crystal, symmetry, method, calculated band gap [eV]
CdHgBr2I2, Pmm2, GW (G0W0@LDA), 2.52